Calculated properties

transition-state theory on optB88-vdW//r2SCAN+rVV10 predicts that the reaction [C5H7O2]* + Mo(NtBu)2(NMe2)2 → NMe2* + [C5H7O2]Mo(NtBu)2(NMe2) (Mo(NtBu)2(NMe2)2 = bis(tert-butylimido)bis(dimethylamido)molybdenum) at a full inhibitor layer of acetylacetone (enol) (bound by Hacac + OH* → C5H7O2* + H2O; 3.6 per nm²) on a-Al2O3 with a surface OH coverage of 7.2 per nm² (lateral cell area 1.11 nm², under 10 Pa of gas) (remark: not checked against measurements; a lower path may exist; crowded by its periodic images; from a constrained structure, not a true saddle; one patch of a glass that a learned potential made; the final products' energy is unknown; the slab has a lower form; with estimated vibrations) has a log10(net TOF / s⁻¹) at 150 °C, without competing reactions of -67.0, a log10(net TOF / s⁻¹) at 250 °C, without competing reactions of -55.3 and a log10(net TOF / s⁻¹) at 350 °C, without competing reactions of -47.4.
transition-state theory on r2SCAN+rVV10 predicts that the reaction [CHO2]* + Hf(NMe2)4 → NMe2* + [CHO2]Hf(NMe2)3 (Hf(NMe2)4 = tetrakis(dimethylamido)hafnium) at a full inhibitor layer of HCOOH (bound by HCOOH + NH2* → CHO2* + NH3; 4.3 per nm²) on a-Si3N4 slab terminated by NH2 (4.3 nm⁻²) and NH (4.3 nm⁻²) (lateral cell area 1.16 nm², under 10 Pa of gas) (remark: not checked against measurements; an unconfirmed saddle; its edge-sharing tetrahedra may be unusually reactive; one patch of a glass that a learned potential made; other bonds change too; the slab has a lower form; with estimated vibrations) has a log10(net TOF / s⁻¹) at 150 °C, without competing reactions of -3.1, a log10(net TOF / s⁻¹) at 250 °C, without competing reactions of -3.5 and a log10(net TOF / s⁻¹) at 350 °C, without competing reactions of -3.8.
transition-state theory on ωB97M-V//r2SCAN+rVV10 predicts that the reaction SiMe2(NMe2)2 → SiMe2(NMe2)* + NMe2* (SiMe2(NMe2)2 = bis(dimethylamino)dimethylsilane) on hydroxylated monoclinic ZrO2(-111) with 4.5 bridging OH nm⁻² (lateral cell area 1.33 nm², under 10 Pa of gas) (remark: r2SCAN+rVV10 missed its lab check on sticking probabilities; a lower path may exist; includes a rearrangement of the surface; the product can fall back, so it assumes a further step that takes 1 s; with estimated vibrations) has a log10(net TOF / s⁻¹) at 150 °C, without competing reactions of -7.8, a log10(net TOF / s⁻¹) at 250 °C, without competing reactions of -5.2, a log10(net TOF / s⁻¹) at 350 °C, without competing reactions of -6.4 and a log10(net TOF / s⁻¹) at 450 °C, without competing reactions of -7.7.
transition-state theory on rev-vdW-DF2//r2SCAN+rVV10 predicts that the reaction O-H* + RuCp2 → O-Ru(C5H5)* + CpH (RuCp2 = bis(cyclopentadienyl)ruthenium) on methylated amorphous SiO2 with 2.8 Si-CH3/nm² and 1.4 OH/nm² (model of SiOCH) (lateral cell area 1.45 nm², under 10 Pa of gas) (remark: this method missed its lab check on sticking probabilities; a lower path may exist; one patch of a glass that a learned potential made; the slab may have a lower form) has a log10(net TOF / s⁻¹) at 150 °C, without competing reactions of -18.5, a log10(net TOF / s⁻¹) at 250 °C, without competing reactions of -14.1, a log10(net TOF / s⁻¹) at 350 °C, without competing reactions of -11.3 and a log10(net TOF / s⁻¹) at 450 °C, without competing reactions of -9.6.
transition-state theory on r2SCAN+rVV10 predicts that the reaction Ru(tmm)(CO)3 → Ru(tmm)(CO)2* + CO* (Ru(tmm)(CO)3 = tricarbonyl(trimethylenemethane)ruthenium) at a full inhibitor layer of ethanol (bound by EtOH → C2H5O* + ½ H2; 6.7 per nm²) on bare TiN(100) slab (lateral cell area 1.78 nm², under 10 Pa of gas) (remark: not checked against measurements; its electronic state is in doubt; the product can fall back, so it assumes a further step that takes 1 s; with estimated vibrations) has a log10(net TOF / s⁻¹) at 150 °C, without competing reactions of -25.9, a log10(net TOF / s⁻¹) at 250 °C, without competing reactions of -21.9 and a log10(net TOF / s⁻¹) at 350 °C, without competing reactions of -20.4.
transition-state theory on rev-vdW-DF2//r2SCAN+rVV10 predicts that the reaction Ta(NtBu)(NMe2)3 → Ta(NMe2)3* + NtBu* (Ta(NtBu)(NMe2)3 = (tert-butylimido)tris(dimethylamido)tantalum) on clean (0001) surface of ruthenium (lateral cell area 1.01 nm², under 10 Pa of gas) (remark: this method missed its lab check on sticking probabilities; crowded by its periodic images; the product can fall back, so it assumes a further step that takes 1 s; with estimated vibrations) has a log10(net TOF / s⁻¹) at 150 °C, without competing reactions of -0.4, a log10(net TOF / s⁻¹) at 250 °C, without competing reactions of -0.1, a log10(net TOF / s⁻¹) at 350 °C, without competing reactions of 0.0 and a log10(net TOF / s⁻¹) at 450 °C, without competing reactions of 0.2.
transition-state theory on optB88-vdW//r2SCAN+rVV10 predicts that the reaction [C4H9S]* + Mo(MeCp)(CO)2(NO) → [C4H9S]Mo(MeCp)(CO)(NO)* + CO (Mo(MeCp)(CO)2(NO) = dicarbonyl(methylcyclopentadienyl)(nitrosyl)molybdenum) at a full inhibitor layer of butanethiol (bound by BuSH → C4H9S* + ½ H2; 5.9 per nm²) on clean (110) surface of molybdenum (lateral cell area 1.54 nm², under 10 Pa of gas) (remark: not checked against measurements; from a constrained structure, not a true saddle; the final products' energy is unknown; with estimated vibrations) has a log10(net TOF / s⁻¹) at 150 °C, without competing reactions of -62.9, a log10(net TOF / s⁻¹) at 250 °C, without competing reactions of -51.7 and a log10(net TOF / s⁻¹) at 350 °C, without competing reactions of -44.1.
transition-state theory on r2SCAN+rVV10 gives the reaction Ru(EtCp)2 → Ru(EtCp)* + EtCp* (Ru(EtCp)2 = bis(ethylcyclopentadienyl)ruthenium) at a full inhibitor layer of 3-hexyne (bound by hexyne → C6H9* + ½ H2; 3.4 per nm²) on bare W(110) (1.48 nm² cell, gas at 10 Pa) (remark: not checked against measurements; from a constrained structure, not a true saddle; its electronic state is in doubt; the final products' energy is unknown; with estimated vibrations) a log10(net TOF / s⁻¹) at 150 °C, without competing reactions of -99.4, a log10(net TOF / s⁻¹) at 250 °C, without competing reactions of -80.8 and a log10(net TOF / s⁻¹) at 350 °C, without competing reactions of -68.1.
transition-state theory on r2SCAN+rVV10 gives the reaction O-H* + MoOCl4 → O-MoCl4(OH)* on a-Ta2O5 with a surface OH coverage of 4.7 per nm² (lateral cell area 1.27 nm², under 10 Pa of gas) (remark: this method missed its lab check on sticking probabilities; includes a surface proton's move; one patch of a glass that a learned potential made; the product can fall back, so it assumes a further step that takes 1 s; the slab has a lower form; with estimated vibrations) a log10(net TOF / s⁻¹) at 150 °C, without competing reactions of -7.7, a log10(net TOF / s⁻¹) at 250 °C, without competing reactions of -6.4, a log10(net TOF / s⁻¹) at 350 °C, without competing reactions of -6.3 and a log10(net TOF / s⁻¹) at 450 °C, without competing reactions of -7.3.
transition-state theory on rev-vdW-DF2//r2SCAN+rVV10 gives the reaction RuCpEt(CO)2 → Ru(C5H5)Et(CO)* + CO (RuCpEt(CO)2 = dicarbonyl(cyclopentadienyl)(ethyl)ruthenium) on a-WO3 with 4.1 OH/nm² (W native oxide model) (lateral cell area 1.46 nm², under 10 Pa of gas) (remark: this method missed its lab check on sticking probabilities; may be too low, as electrons probably enter the slab's coarsely sampled conduction band; one patch of a glass that a learned potential made; with estimated vibrations) a log10(net TOF / s⁻¹) at 150 °C, without competing reactions of -16.3, a log10(net TOF / s⁻¹) at 250 °C, without competing reactions of -13.4, a log10(net TOF / s⁻¹) at 350 °C, without competing reactions of -11.4 and a log10(net TOF / s⁻¹) at 450 °C, without competing reactions of -9.9.
transition-state theory on HSE06-D3(BJ)//r2SCAN+rVV10 gives the reaction MoCl5 → MoCl4* + Cl* on HfO2 (amorphous, bare surface) (lateral cell area 1.19 nm², under 10 Pa of gas) (remark: r2SCAN+rVV10 missed its lab check on sticking probabilities; an upper limit; no saddle was found; one patch of a glass that a learned potential made) a log10(net TOF / s⁻¹) at 150 °C, without competing reactions of 4.2, a log10(net TOF / s⁻¹) at 250 °C, without competing reactions of 4.1, a log10(net TOF / s⁻¹) at 350 °C, without competing reactions of 4.1 and a log10(net TOF / s⁻¹) at 450 °C, without competing reactions of 4.1.
transition-state theory on HSE06-D3(BJ)//r2SCAN+rVV10 gives the reaction MoO2Cl* + H2 → (MoO2Cl·H2)* (with its H-H bond parted) on amorphous MoO3 with 4.1 OH per nm² (a model of molybdenum's native oxide), carrying the product of O-H* + MoO2Cl2 → O-MoO2Cl* + HCl (lateral cell area 1.46 nm², under 10 Pa of gas) (remark: not checked against measurements; a structure isn't fully relaxed; one patch of a glass that a learned potential made; the path was followed in a higher electronic state; the precursor's own reaction is doubtful; with estimated vibrations) a log10(net TOF / s⁻¹) at 150 °C, without competing reactions of -17.8, a log10(net TOF / s⁻¹) at 250 °C, without competing reactions of -14.0, a log10(net TOF / s⁻¹) at 350 °C, without competing reactions of -11.3 and a log10(net TOF / s⁻¹) at 450 °C, without competing reactions of -9.4.
transition-state theory on optB88-vdW//r2SCAN+rVV10 gives the reaction Ru(EtCp)2 → C14H17Ru* + H* (by C-H scission; Ru(EtCp)2 = bis(ethylcyclopentadienyl)ruthenium) at a full inhibitor layer of aniline (bound by aniline + OH* → C6H6N* + H2O; 3.6 per nm²) on (0001) surface of wurtzite CoO bearing 5.7 bridging OH groups per square nanometre, representing cobalt native oxide (lateral cell area 1.40 nm², under 10 Pa of gas) (remark: not checked against measurements; an unconfirmed saddle; other bonds change too; the product can fall back, so it assumes a further step that takes 1 s; this method nearly closes the oxide's gap; with estimated vibrations) a log10(net TOF / s⁻¹) at 150 °C, without competing reactions of -15.9, a log10(net TOF / s⁻¹) at 250 °C, without competing reactions of -15.6 and a log10(net TOF / s⁻¹) at 350 °C, without competing reactions of -15.4.
transition-state theory on rev-vdW-DF2//r2SCAN+rVV10 predicts that the reaction Si-H* + SiH3(NSi2H6) → Si-NSi2H6* + SiH4 on dimerized Si(100)-(2×1) surface saturated with one H atom per dimer atom (lateral cell area 1.18 nm², under 10 Pa of gas) (remark: this method missed its lab check on sticking probabilities; the saddle covers only part of the step; with estimated vibrations) has a log10(net TOF / s⁻¹) at 150 °C, without competing reactions of -16.4, a log10(net TOF / s⁻¹) at 250 °C, without competing reactions of -13.7, a log10(net TOF / s⁻¹) at 350 °C, without competing reactions of -11.8 and a log10(net TOF / s⁻¹) at 450 °C, without competing reactions of -10.4.
transition-state theory on r2SCAN+rVV10 gives the reaction O-H* + Hf(MeCp)2Me2 → O-Hf(MeCp)2Me* + CH4 (Hf(MeCp)2Me2 = dimethylbis(methylcyclopentadienyl)hafnium) on amorphous TiO2 with 4.1 OH per nm² (1.46 nm² cell, gas at 10 Pa) (remark: this method missed its lab check on sticking probabilities; one patch of a glass that a learned potential made) a log10(net TOF / s⁻¹) at 150 °C, without competing reactions of 4.1, a log10(net TOF / s⁻¹) at 250 °C, without competing reactions of 4.1, a log10(net TOF / s⁻¹) at 350 °C, without competing reactions of 3.9 and a log10(net TOF / s⁻¹) at 450 °C, without competing reactions of 3.4.
transition-state theory on optB88-vdW//r2SCAN+rVV10 gives the reaction N-H* + MoOCl4 → N-MoOCl3* + HCl on AlN(0001) with a mixed 3:1 NH2:NH3 termination, one group on every top Al atom (lateral cell area 1.00 nm², under 10 Pa of gas) (remark: r2SCAN+rVV10 missed its lab check on sticking probabilities; an electron probably moves on adsorption; other bonds change too; the adsorbed by-product has given its proton to another atom; the adsorbed molecule is an ion; the polar slab has an unscreened field) a log10(net TOF / s⁻¹) at 150 °C, without competing reactions of 0.7, a log10(net TOF / s⁻¹) at 250 °C, without competing reactions of 0.3, a log10(net TOF / s⁻¹) at 350 °C, without competing reactions of 0.1 and a log10(net TOF / s⁻¹) at 450 °C, without competing reactions of 0.0.
transition-state theory on r2SCAN+rVV10 gives the reaction [C6H5S]* + Hf(NMe2)4 → NMe2* + [C6H5S]Hf(NMe2)3 (Hf(NMe2)4 = tetrakis(dimethylamido)hafnium) at a full inhibitor layer of benzenethiol (bound by PhSH → C6H5S* + ½ H2; 5.4 per nm²), less one molecule per cell, on clean (111) surface of copper (lateral cell area 1.48 nm², under 10 Pa of gas) (remark: not checked against measurements; a higher saddle may lie on the way; an inhibitor lifts off the surface, over an unknown barrier; from a constrained structure, not a true saddle; with estimated vibrations) a log10(net TOF / s⁻¹) at 150 °C, without competing reactions of -27.4, a log10(net TOF / s⁻¹) at 250 °C, without competing reactions of -23.2 and a log10(net TOF / s⁻¹) at 350 °C, without competing reactions of -20.3.